First-principles data

Compound, Symmetry, System, Method, Remark, Result
tetragonal Sr₂ZnN₂, I4/mmm, "Srᵢ center, growth conditions most conducive to defect formation", r²SCAN with HSE06 band edges, -, ΔHf (EF = E_VBM + Eg/2) 3.25 eV
triclinic ordered AgCd₀.₅Zn₁.₅GaS₄, P1, "N_{S} center, Wyckoff site 1a, x = 0.85, y = 0.82, z = 0.74", HSE06, -, acceptor ionization energy (0/1-) 0.56 eV; Ec − ε(0/1-) 2.10 eV
β-MgMoO₄(0 1 0) slab, -, "terminated by 2 O (out of 6 O) over Mg, half a layer of Mo, 4 O (out of 6 O) and Mg₂Mo₂O₄, from the bulk band edges", HSE06, -, E_vac − E_VBM 8.11 eV
cubic Y₂O₃, -, (Si_{Y}–Vac_{Y}) defect complex, HSE06, the host may rearrange around Si_Y–v_Y(+1), net spin magnetic moment ms at defect charge +1 1 μ_B
Na4FeO4, P-1, "(001) surface, ending in Na over O, from the bulk band edges", r²SCAN+U, -, E_vac − E_VBM 3.58 eV
orthorhombic ScInS₃, Cmc2₁, Mg_{Sc} center, r²SCAN+rVV10 with HSE06 band edges, -, "spectral width of the emission at T = 300 K (e⁻ capture, initial q = 0) 0.38 eV"
orthorhombic Ba₂MgBiSb, Cmc2₁, O_{Bi} center, HSE06, -, ε(1+/0) − Ev 0.98 eV; donor ionization energy (1+/0) 0.22 eV
Ba2Mg3F10, C2/m, "Ba on Mg's site, site 4i at 0.43 0 0.55", r²SCAN with HSE06 band edges, -, ε(1+/0) − Ev 2.79 eV; donor ionization energy (1+/0) 6.69 eV
stannite-type Cu₂ZnSnSe₄, -, "Zn_{Cu} center, growth conditions most conducive to defect formation", r²SCAN with HSE06 band edges, -, ΔHf (EF = E_VBM + Eg/2) 0.25 eV
α-Ti, -, single silicon impurity atom, r²SCAN, it replaces Ti, solution energy relative to the elemental solute -1.55 eV; ΔH_soln (at solute saturation) 0.60 eV; relaxation volume ΔV_rel -7.3 Å³ per solute atom; strongest impurity–vacancy binding energy (vacancy on a neighbouring site) 0.13 eV
RhPS, Pca21, "(001) surface, ending in S over Rh, from the bulk band edges", HSE06, -, E_vac − E_VBM 5.83 eV
C18H18Bi2Br6S4, P-1, -, r²SCAN+rVV10, -, monolayer EA 3.25 eV; monolayer thickness excluding van der Waals radii 6.41 Å; interlayer distance in the bulk crystal 7.14 Å; shortest interatomic distance between layers 2.13 Å
rhombohedral Bi₆NbO₁₂(112̄0) slab, R3̄, terminated by Bi over O and O, r²SCAN, -, electron work function 5.24 eV
monoclinic Ca₆Se₅S(1 0 1̄) slab, C2/m, terminated by Ca₆Se₅S over Ca₆Se₅S, r²SCAN+rVV10, -, surface energy σ 0.57 J m⁻²
monoclinic ZrO₂, P2₁/c, "cobalt diffusing interstitially, +2 charge state, unpaired electrons: 1", r²SCAN, "If the spin changes on the way, to 3 unpaired electrons, the barrier in r2SCAN could be as low as 2.90 eV; If the spin changes on the way, to 3 unpaired electrons, the barrier in HSE06 could be as low as 2.59 eV", barrier to migration in the [1 0 1] direction 3.29 eV; three-dimensional diffusion barrier (upper limit) 3.34 eV
β-Ga₂O₃, C2/m, (Hf_{Ga}–Si_{Ga}) defect complex, HSE06, -, net spin magnetic moment ms at defect charge +2 0 μ_B